| Crystal | Symmetry | System | Method | Remark | Result | expt. |
|---|---|---|---|---|---|---|
| SrGa2Si2O8 | P21/c | Si vacancy, site 4e at 0.45 0.7 0.06 | r2SCAN with HSE06 band edges | - | charge-state transition level (−1/−2) referenced to the VBM 3.32 eV; charge-state transition level (−1/−2) under the CBM 2.65 eV; charge-state transition level (−2/−3) referenced to the VBM 3.96 eV; charge-state transition level (−2/−3) under the CBM 2.01 eV; charge-state transition level (−3/−4) referenced to the VBM 4.33 eV; charge-state transition level (−3/−4) under the CBM 1.63 eV | - |
| hexagonal TeZn | P6_3mc | point defect O(Te), on the 2b lattice site, (x, y, z) = (1/3, 2/3, 0.84) | r2SCAN+rVV10 with HSE06 band edges | - | charge-state transition level (0/−1) referenced to the VBM 1.81 eV; charge-state transition level (0/−1) under the CBM 0.52 eV; charge-state transition level (−1/−2) referenced to the VBM 2.16 eV; charge-state transition level (−1/−2) under the CBM 0.16 eV | - |
| orthorhombic LaS2 | Pnma | (1 0 0) facet, S termination above LaS, from the bulk band edges | HSE06 | - | electron affinity χ 4.3 eV | - |
| cubic Pb2ScTaO6 | Fm-3m | (110) surface, ending in half a plane of O over Pb2ScTaO2, from the bulk band edges | HSE06 | - | electron affinity χ 2.9 eV | - |
| orthorhombic Gd2S5U | Pnma | (0 0 1) facet, S termination above S and 2 S | r²SCAN | - | outward displacement of the outermost S atoms relative to the slab centre -0.09 Å | - |
| rhombohedral ordered Mg0.8Zn0.2Se | R3m | point defect F(Se), Wyckoff site 3a, x = 0, y = 0, z = 0.75 | r2SCAN+rVV10 with HSE06 band edges | - | number of unpaired electrons in the +1 charge state 0.00; number of unpaired electrons in the 0 charge state 1; number of unpaired electrons in the -1 charge state 0.00 | - |
| orthorhombic MgO3Sn2 | Pnma | point defect Sn(Mg) | HSE06 | - | charge-state transition level (+2/0) referenced to the VBM 0.60 eV; charge-state transition level (+2/0) under the CBM 1.02 eV | - |
| tetragonal HfMgPt6 | P4/mmm | (1 0 0) facet, MgHfPt2 termination above 4 Pt | r²SCAN | - | workfunction 4.6 eV | - |
| rhabdophane-type LaO4P | - | (11-20) facet, a half layer of O termination above a half layer of O, a half layer of La2P2, a half layer of O, 2 O, a half layer of O and LaP, from the bulk band edges | r²SCAN | - | electron affinity χ 2.0 eV | - |
| rhombohedral BaC2MgO6 | R-3 | point defect V(O) | r2SCAN with HSE06 band edges | - | ZPL (e⁻ capture at q = +1) 3.73 eV; relaxation energy for electron capture in charge state +1 2.05 eV; mean phonon energy E_ph for capture of an electron by the +1 charge state 102 meV; classical energy barrier to non-radiative electron capture by the defect in charge state +1 0.35 eV; PL band maximum ħω_max for radiative capture of a CBM electron in charge state +1 1.68 eV; PL band width W(300 K) for electron capture by the +1 state 1.10 eV | - |
| omega-phase Ti | - | (0001) facet, a half layer of Ti termination above 2 Ti | r²SCAN | - | surface formation energy 2.5 J/m² | Ti (phase not stated): mean surface energy = 1.7 J/m² (high temperature, printed temperature unit doubtful) |
| monoclinic Ac2Br8Cd | C2/m | - | r2SCAN+rVV10 | - | average volume per atom 33 Å³/atom | - |
| orthorhombic N3TaZn2 | Cmc2_1 | point defect V(Ta), at the chemical potentials of the host's decomposition phases | r2SCAN with HSE06 band edges | further charges may be stable | E_f(q = -5, E_F = E_VBM) 21.13 eV | - |
| CaCuSb | P63/mmc | Te on Sb's site | HSE06 | - | charge-state transition level (+1/0) referenced to the VBM 0.28 eV; charge-state transition level (+1/0) under the CBM 0.01 eV | - |
| orthorhombic Au2O7Se2 | Pba2 | point defect N(O), 4c lattice site at (0.12, 0.62, 0.36) in reduced coordinates | r2SCAN+rVV10 with HSE06 band edges | - | ZPL energy for hole capture by the -1 charge state 1.98 eV; E_rel (h⁺ capture at q = -1) 0.47 eV; ⟨ħω⟩ (h⁺ capture, initial q = -1) 61 meV; lower limit of the Huang-Rhys parameter for hole capture at q = -1 7.8; classical hole capture barrier from the configuration coordinate diagram (initial charge -1) 1.20 eV; PL peak position for radiative hole capture by the -1 charge state 1.51 eV | - |
| monoclinic GaO5SrTa | C2/c | point defect H(i), at the defect's most favorable μ limit | r2SCAN with HSE06 band edges | - | E_f(q = +1, E_F = E_VBM) -2.33 eV; E_f(q = -1, E_F = E_VBM) 6.13 eV | - |